At the DFT-PBEsol level, KFeAgF6 (space group C2) (remark: without LO-TO splitting) shows a highest zone-center phonon of 545 cm-1.
According to PET-MAD-S 1.6 (machine-learned potential), Ca3PtAl3Sn2 (space group No. 189) (remark: without LO-TO splitting) has a highest zone-center phonon of 307 cm-1.
According to PET-OMAD-S+D3(BJ) (machine-learned potential), Al2Se5 (space group No. 12) (remark: without LO-TO splitting) has a highest zone-center phonon of 446 cm-1.
According to DFT-PBEsol, LaAuO (space group P4/nmm) (remark: without LO-TO splitting) has a highest zone-center phonon of 446 cm-1.
According to DFT-PBEsol, BaAuSn (space group No. 187) (remark: without LO-TO splitting) has a highest zone-center phonon of 136 cm-1.
At the MACE-MPA-0 (machine-learned potential) level, IrAl2 (space group No. 63) (remark: without LO-TO splitting) shows a highest zone-center phonon of 429 cm-1.
At the DFT-PBEsol level, LaTi2Ga4 (space group I4/mmm) (remark: without LO-TO splitting) shows a highest zone-center phonon of 263 cm-1.
At the DFT-PBEsol level, Nb4Ni (space group Fmmm) (remark: without LO-TO splitting) shows a highest zone-center phonon of 248 cm-1.
At the MACE-MPA-0 (machine-learned potential) level, Cd4HgTe5 (space group No. 119) (remark: without LO-TO splitting) shows a highest zone-center phonon of 150 cm-1.
According to PET-OMat-S (machine-learned potential), Sr3ZnIn (space group No. 63) (remark: without LO-TO splitting) has a highest zone-center phonon of 115 cm-1.
According to PET-MAD-S 1.6 (machine-learned potential), Li3YAs2 (space group No. 164) (remark: without LO-TO splitting) has a highest zone-center phonon of 434 cm-1.
According to PET-MAD-S 1.6 (machine-learned potential), RaSr2S3 (space group P-3m1) (remark: without LO-TO splitting) has a highest zone-center phonon of 262 cm-1.
At the DFT-PBEsol level, CaMnRuGe2 (space group No. 119) (remark: without LO-TO splitting) shows a highest zone-center phonon of 277 cm-1.
According to MACE-MPA-0 (machine-learned potential), RhPtNi2 (space group No. 119) (remark: without LO-TO splitting) has a highest zone-center phonon of 212 cm-1.
According to DFT-PBEsol, Al5P2AsSb2 (space group Imm2) (remark: without LO-TO splitting) has a highest zone-center phonon of 419 cm-1.
According to DFT-PBEsol, MgCuAs (space group No. 156) (remark: without LO-TO splitting) has a highest zone-center phonon of 327 cm-1.
According to DFT-PBEsol, YPd2ZnGa2 (space group No. 164) (remark: without LO-TO splitting) has a highest zone-center phonon of 216 cm-1.
According to DFT-PBEsol, In4AlP2As3 (space group No. 8) (remark: without LO-TO splitting) has a highest zone-center phonon of 402 cm-1.
According to PET-OMat-S (machine-learned potential), Sc4PdGa3 (space group No. 123) (remark: without LO-TO splitting) has a highest zone-center phonon of 246 cm-1.
According to DFT-PBEsol, TiPdNiAl (space group No. 216) (remark: without LO-TO splitting) has a highest zone-center phonon of 296 cm-1.
According to PET-MAD-S 1.6 (machine-learned potential), SrGeN2 (space group No. 14) (remark: without LO-TO splitting) has a highest zone-center phonon of 852 cm-1.
At the MACE-MPA-0 (machine-learned potential) level, MgSc6Cu5 (space group No. 65) (remark: without LO-TO splitting) shows a highest zone-center phonon of 251 cm-1.
At the SevenNet-0 (machine-learned potential) level, Zr2TaC2N (space group No. 156) (remark: without LO-TO splitting) shows a highest zone-center phonon of 563 cm-1.
According to PET-OMAD-S (machine-learned potential), InGaNAs (space group No. 26) (remark: without LO-TO splitting) has a highest zone-center phonon of 561 cm-1.
At the SevenNet-0 (machine-learned potential) level, MgZn2SSe2 (space group I-4m2) (remark: without LO-TO splitting) shows a highest zone-center phonon of 296 cm-1.
According to DFT-PBEsol, Sn5BiSb4 (space group No. 139) (remark: without LO-TO splitting) has a highest zone-center phonon of 124 cm-1.
According to SevenNet-l3i5 (machine-learned potential), CuIn2Se3Cl (space group No. 8) (remark: without LO-TO splitting) has a highest zone-center phonon of 255 cm-1.
According to DFT-PBEsol, SrYO (space group C2/m) (remark: without LO-TO splitting) has a highest zone-center phonon of 515 cm-1.
At the DFT-PBEsol level, Ca2Mg5Y (space group No. 139) (remark: without LO-TO splitting) shows a highest zone-center phonon of 222 cm-1.
At the DFT-PBEsol level, Mg2Sc2Pd (space group No. 139) (remark: without LO-TO splitting) shows a highest zone-center phonon of 262 cm-1.
According to DFT-PBEsol, V3Mo (space group No. 63) (remark: without LO-TO splitting) has a highest zone-center phonon of 294 cm-1.
At the PET-OMat-S+D3(BJ) (machine-learned potential) level, RbScGeCl6 (space group No. 149) (remark: without LO-TO splitting) shows a highest zone-center phonon of 301 cm-1.